Relaxed structures from a DFT study of the reaction Cl* → Cl(g) (desorption of a radical) at a surface Ga atom on otherwise clean GaSb(110)

They can include metastable forms and reference structures, such as a clean host or a free molecule. Learned potentials proposed many of the starting structures, and made any amorphous part.

A slab (ClGa30H12Sb30, net moment 1 μB), relaxed in r2SCAN+rVV10 with the first 24 atoms held:
73
Lattice="12.9505 0 0 0 12.2098 0 0 0 25" pbc="T T F"
H 2.158 3.586 6
H 6.475 3.586 6
H 10.792 3.586 6
H 2.158 9.691 6
H 6.475 9.691 6
H 10.792 9.691 6
H 0 0.906 6.123
H 4.317 0.906 6.123
H 8.634 0.906 6.123
H 0 7.011 6.123
H 4.317 7.011 6.123
H 8.634 7.011 6.123
Ga 0 0 7.404
Ga 4.317 0 7.404
Ga 8.634 0 7.404
Sb 2.158 4.579 7.404
Sb 6.475 4.579 7.404
Sb 10.792 4.579 7.404
Ga 0 6.105 7.404
Ga 4.317 6.105 7.404
Ga 8.634 6.105 7.404
Sb 2.158 10.684 7.404
Sb 6.475 10.684 7.404
Sb 10.792 10.684 7.404
Ga 2.158 2.98 9.524
Ga 6.476 2.98 9.524
Ga 10.792 2.98 9.526
Ga 2.161 9.086 9.527
Ga 6.472 9.086 9.527
Ga 10.792 9.084 9.523
Sb 0.001 1.447 9.571
Sb 4.317 1.448 9.574
Sb 8.632 1.447 9.571
Sb 0.001 7.556 9.573
Sb 4.317 7.553 9.569
Sb 8.632 7.556 9.573
Sb 2.162 4.489 11.7
Sb 6.471 4.49 11.699
Sb 10.792 4.496 11.703
Ga 0.007 6.03 11.716
Ga 4.317 6.03 11.709
Ga 8.627 6.03 11.716
Sb 2.163 10.589 11.714
Sb 6.471 10.589 11.714
Sb 10.792 10.594 11.704
Ga 0.002 12.132 11.714
Ga 4.317 12.137 11.723
Ga 8.632 12.131 11.714
Sb 0.014 1.5 13.832
Sb 8.62 1.5 13.832
Sb 4.316 7.524 13.85
Sb 4.317 1.497 13.852
Ga 10.792 3.024 13.933
Sb 0.009 7.587 13.853
Sb 8.624 7.587 13.853
Ga 2.193 9.106 13.949
Ga 6.44 9.106 13.95
Ga 10.792 9.122 13.936
Ga 2.165 3.064 13.965
Ga 6.468 3.064 13.964
Ga 0.013 5.581 15.547
Ga 8.624 5.581 15.546
Ga 0.012 11.699 15.501
Ga 4.317 11.689 15.526
Ga 8.623 11.699 15.501
Ga 4.317 5.925 15.972
Sb 2.185 4.345 16.264
Sb 6.45 4.348 16.262
Sb 10.793 4.301 16.269
Sb 2.156 10.401 16.28
Sb 6.478 10.402 16.28
Sb 10.792 10.428 16.258
Cl 4.317 7.37 17.651
